CrGa2 (space group P4/mmm) / r2SCAN / color coordinate L*: 75 / CIE a*: 0.00 / b* (CIELAB color): -6 / metric chroma C*ab: 6
La6In5Bi (space group Immm) / r2SCAN / color coordinate L*: 81 / CIE a*: 0.00 / b* (CIELAB color): 6 / metric chroma C*ab: 6
Sc3IrSi3 (space group C2/m) / r2SCAN / color coordinate L*: 71 / CIE a*: 1 / b* (CIELAB color): -3 / metric chroma C*ab: 4
La2Pt3AuSb4 (space group P-4m2) / r2SCAN / color coordinate L*: 78 / CIE a*: -3 / b* (CIELAB color): 2 / metric chroma C*ab: 3
Fe2Pt (space group Fd-3m) / r2SCAN / color coordinate L*: 78 / CIE a*: 1 / b* (CIELAB color): -3 / metric chroma C*ab: 3
Pt9Al2Sb (space group P4/mmm) / r2SCAN / color coordinate L*: 83 / CIE a*: -2 / b* (CIELAB color): 1 / metric chroma C*ab: 2
Ba6PSe2Cl3 (space group C2/m) / r2SCAN+rVV10 / color coordinate L*: 37 / CIE a*: -12 / b* (CIELAB color): -9 / metric chroma C*ab: 15
Pd3InBi2 (space group Cmcm) / r2SCAN / color coordinate L*: 85 / CIE a*: 0.00 / b* (CIELAB color): 8 / metric chroma C*ab: 8
TiMoAs2 (space group P-3m1) / r2SCAN / color coordinate L*: 78 / CIE a*: 0.00 / b* (CIELAB color): 6 / metric chroma C*ab: 6
RhIr2Ga3 (space group P4/mmm) / r2SCAN / color coordinate L*: 74 / CIE a*: 1 / b* (CIELAB color): 0.00 / metric chroma C*ab: 1
Zr3Pt (space group Cmcm) / r2SCAN / color coordinate L*: 82 / CIE a*: 0.00 / b* (CIELAB color): 2 / metric chroma C*ab: 2
Nb3AuGa (space group P213) / r2SCAN / color coordinate L*: 82 / CIE a*: -1 / b* (CIELAB color): 3 / metric chroma C*ab: 3
LaAuZnGe2 (space group I-4m2) / r2SCAN / color coordinate L*: 77 / CIE a*: 1 / b* (CIELAB color): -2 / metric chroma C*ab: 2
SrAg9Bi2 (space group R-3m) / r2SCAN / color coordinate L*: 84 / CIE a*: 0.00 / b* (CIELAB color): 10 / metric chroma C*ab: 10
Pt2GaSi (space group Pmmn) / r2SCAN / color coordinate L*: 79 / CIE a*: -2 / b* (CIELAB color): 4 / metric chroma C*ab: 4
Ce2CrIrP2O2 (space group P-4m2) / r2SCAN / color coordinate L*: 65 / CIE a*: -1 / b* (CIELAB color): 4 / metric chroma C*ab: 4
Y2ScCu4Ge4 (space group Immm) / r2SCAN / color coordinate L*: 74 / CIE a*: 3 / b* (CIELAB color): -1 / metric chroma C*ab: 3
PtBiSb (space group P213) / r2SCAN / color coordinate L*: 82 / CIE a*: 0.00 / b* (CIELAB color): -2 / metric chroma C*ab: 2
Ni9Si4B2 (space group I-42m) / r2SCAN / color coordinate L*: 76 / CIE a*: 0.00 / b* (CIELAB color): 3 / metric chroma C*ab: 3
CaPd4P2 (space group Cmmm) / r2SCAN / color coordinate L*: 78 / CIE a*: 1 / b* (CIELAB color): 6 / metric chroma C*ab: 6
Cr3Ni (space group Cmmm) / r2SCAN / color coordinate L*: 79 / CIE a*: 1 / b* (CIELAB color): -1 / metric chroma C*ab: 1
Cr2FeNi9 (space group P4/mmm) / r2SCAN / color coordinate L*: 84 / CIE a*: -1 / b* (CIELAB color): 0.00 / metric chroma C*ab: 1
LaRh3Ge2 (space group Imma) / r2SCAN / color coordinate L*: 78 / CIE a*: 0.00 / b* (CIELAB color): 9 / metric chroma C*ab: 9
AgIn4SbSe8 (space group R3m) / r2SCAN+rVV10 / color coordinate L*: 65 / CIE a*: 1 / b* (CIELAB color): 1 / metric chroma C*ab: 1